Calculated properties

We ran ωB97X-D3(BJ) on gaseous Si(O)H(OH)⁻ (doublet, anion of: hydrido(hydroxo)oxosilicon) and found that its Hirshfeld spin population on the lone H on the central Si is 0.10 and its Hirshfeld spin population on the hydroxo ligand is 0.08.